Computed values

WC run on CsZnCd3PAs2 (space group Fmmm) (remark: doubtful: it includes the strain energy of another functional's geometry) finished: mixing energy relative to CsZn4PAs2 and CsCd4PAs2 in the P4/mmm structure = 18.40 meV atom⁻¹